Calculated properties

Calculations on a surface Zr atom (bonded to 7 O; 1.4 Å below the surface's top heavy atom; one of 3 alike) of bare monoclinic ZrO2(-111) with PBEsol ΔSCF on r2SCAN+rVV10 geometries (remark: its lab check passed, but had no case like this; less sure for a transition metal in a compound) yield a core-level Zr 3d5/2 binding-energy shift (relative to the substrate's own line) of -0.21 eV.